1. amorphous SiO2 with 4.1 OH per nm², reaction O-[C3H9Si]* + MoO2Cl2 → O-MoOCl2(O[C3H9Si])* at a full inhibitor layer of (diethylamino)trimethylsilane (bound by SiMe3(NEt2) + H* → SiC3H9* + C4H11N; 2.8 per nm²), 1.45 nm² cell, gas at 10 Pa: transition-state theory on rev-vdW-DF2//r2SCAN+rVV10 (remark: not checked against measurements; one patch of a glass that a learned potential made; the product can fall back, so it assumes a further step that takes 1 s; the slab has a lower form; with estimated vibrations) log10 of the net rate per site in s⁻¹, ignoring competing reactions (250 °C) -14.3, log10 of the net rate per site in s⁻¹, ignoring competing reactions (400 °C) -14.4, log10 of the net rate per site in s⁻¹, ignoring competing reactions (550 °C) -14.4